DFT results

1. Cu2ZnSiSe4 (Pmn21), tellurium on the copper site, 1 in 8: r2SCAN lattice constant a 7.743 Å, lattice constant b 6.803 Å, lattice constant c 6.614 Å, change in volume per atom 3.016 %
2. CuFeSb (P4/nmm), (100) face, 3.8 Å film: HSE06 density of states within about 0.2 eV of the Fermi level 0.212 states/eV per atom, spin polarisation near the Fermi level -32.84 %, largest spin moment on one atom 3.255 μB
3. ordered Cd0.75Hg0.25Te (Amm2): Stillinger-Weber (force field) volume 36.7 Å³ per atom
4. Th5Pb3 (P63/mcm), Y substituting for Th (8-fold site), 1 in 20: PBEsol density of states within about 0.4 eV of the Fermi level 0.970 states/eV per atom
5. CaAl2Te4 (I422): PET-MAD-S 1.6 (machine-learned potential) (remark: without LO-TO splitting) highest zone-center phonon frequency 354 cm⁻¹
6. SrZrCu10 (Pmmm), silver on the copper site (site 2 of 5), 1 in 20: LDA density of states within about 0.4 eV of the Fermi level 0.545 states/eV per atom
7. ordered Cs0.5K0.5O (C2/c), neutral cesium-site vacancy, 32-atom cell, from the pure elements: r2SCAN (remark: doubtful: the cell's symmetry or starting geometry may have kept it from a lower structure) formation energy 2.40 eV
8. Cs2AgNbSe4 (C2/c), I substituting for Se, 1 in 16: PBEsol computed widest gap near the Fermi level 1.573 eV, computed gap between filled and empty levels 0.075 eV
9. Ba2CN2I2 (C2/m), (010) face, 9.5 Å film: PBEsol electron affinity 1.80 eV
10. ordered LaCuAl2.5Ga0.5 (Amm2): r2SCAN volume 19.4 Å³ per atom
11. PtCu3 (R-3m), (11-20) face, 6.6 Å film: PBEsol (remark: doubtful: the k-mesh, or the interpolation on it, may be too coarse) density of states within about 0.2 eV of the Fermi level 0.543 states/eV per atom
12. CaHfO3 (R-3), (10-11) face, 9.1 Å film: HSE06 ionization potential 6.10 eV
13. AgSnGe2Te4 (P2/m): r2SCAN density of states within about 0.4 eV of the Fermi level 0.375 states/eV per atom
14. Hf2NbCN2 (I4mm), (110) face, 6.7 Å film: r2SCAN surface energy 1.64 J/m²
15. thortveitite-type Sc2Ge2O7, (110) face, 5.1 Å film: LDA (remark: doubtful: it includes the strain energy of another functional's geometry) surface energy 1.17 J/m²
16. Mn6Co5Ni (Immm), (001) face, 12.0 Å film: HSE06 computed band gap 0.00 eV